* SrIrIn2 (space group Cmcm), (170) surface: r²SCAN E_surf 0.85 J m-2
* (11-21) Ce5Ge3C surface (space group P6_3/mcm): r²SCAN E_surf 0.98 J m-2
* (10-11) Zr5Sb3O surface (space group P6_3/mcm): r²SCAN E_surf 1.07 J m-2
* (22-1) BaAs3 surface (space group C2/m): r2SCAN+rVV10 E_surf 0.71 J m-2
* (001) Li2ZnSnS4 surface (space group I-42m): r2SCAN+rVV10 (remark: may be polar) E_surf 1.38 J m-2
* Rh2FeSn (space group Fm-3m), (111) surface: r²SCAN E_surf 1.67 J m-2
* KZnP (space group P63/mmc), (11-24) surface: r2SCAN+rVV10 E_surf 0.63 J m-2
* (110) Fe3GaAl2 surface (space group Pmmm): r²SCAN E_surf 1.74 J m-2
* (10-10) LaVGe3 surface (space group P6_3/mmc): r2SCAN+rVV10 E_surf 1.41 J m-2
* (121) LuVO3 perovskite surface: r2SCAN+U E_surf 1.50 J m-2
* (211) Ta5Ga3 surface (space group I4/mcm): r²SCAN E_surf 2.51 J m-2
* BaZnSiO4 (barium zinc orthosilicate) (space group P6_3), (11-20) surface plane: r²SCAN E_surf 1.06 J m-2
* olivine-type Mg2SiS4 (space group Pnma), (121) surface: r2SCAN+rVV10 E_surf 0.69 J m-2
* BiSe2 (bismuth diselenide) (space group C2/m), (31-2) surface plane: r2SCAN+rVV10 E_surf 0.45 J m-2
* BiS2 (space group C2/m), (311) surface: r2SCAN+rVV10 E_surf 0.49 J m-2
* (111) Cs2PbBr6 surface (space group Fm-3m): r2SCAN+rVV10 E_surf 0.15 J m-2
* (021) AgNiPd2O6 surface (space group Cmmm): r²SCAN E_surf 1.15 J m-2
* lisiguangite (BiCuPtS3), (001) surface plane: r²SCAN E_surf 0.35 J m-2
* (10-12) Zr2SbP surface (space group P6_3/mmc): r²SCAN E_surf 1.50 J m-2
* (110) Ga4SnSb2Se surface (space group I-4): r²SCAN (remark: may be polar) E_surf 0.57 J m-2
* (010) LiAg3Au3 surface (space group Cmmm): r²SCAN E_surf 0.96 J m-2
* Li2Mg2Cu (space group R-3m), (01-18) surface: r²SCAN E_surf 0.83 J m-2
* (001) CuMg2Nb2O8 surface (space group C2/c): r²SCAN E_surf 0.89 J m-2
* (110) Al5Ge surface (space group Cmmm): GGA-PBEsol E_surf 0.94 J m-2